Computed values

## initially bare 4H-SiC(11-20) after adsorption of 14.9 O per nm², removal of one surface atom as CO2(g), cell area 1.07 nm²
r2SCAN+rVV10 results
remark: not checked against measurements; a lower structure may exist; a rebuilt layer, which a real surface needn't reach; an upper bound
ΔE_rem (minimum over sites found, any ligands supplied by the surface): 4.30 eV

## Cl-adsorbed Si(111) (θ = 2.6 Cl/nm², clean starting surface: 2×2 with adatoms and rest atoms), removal of one surface atom as SiCl2(g), cell area 1.53 nm²
r2SCAN+rVV10 results
remark: not checked against measurements; a rebuilt layer, which a real surface needn't reach; an upper bound
ΔE_rem (minimum over sites found, any ligands supplied by the surface): 4.43 eV